First-principles data

With r2SCAN+U, we obtain for KNiO2 (P3121) a site magnetic moment (max.) of 1.75 Bohr magnetons, a saturation magnetisation μ_0M_s of 0.00 T and an E(lowest non-FM order) − E(FM) of -354 meV per magnetic atom.
With hybrid DFT (HSE06), we obtain for Cs12Cr5O16F7 (R3, #146) a site magnetic moment (max.) of 2.43 Bohr magnetons and a saturation magnetisation μ_0M_s of 0.04 T.
With r2SCAN+U, we obtain for Ag2VF6 (P-1, #2) a site magnetic moment (max.) of 0.79 Bohr magnetons, a saturation magnetisation μ_0M_s of 0.09 T and an E(lowest non-FM order) − E(FM) of 1 meV per magnetic atom.
Calculations on LiCu2AuF8 (P-1) with DFT (r2SCAN) yield a site magnetic moment (max.) of 0.73 Bohr magnetons, a saturation magnetisation μ_0M_s of 0.00 T and an E(lowest non-FM order) − E(FM) of -43.3 meV per magnetic atom.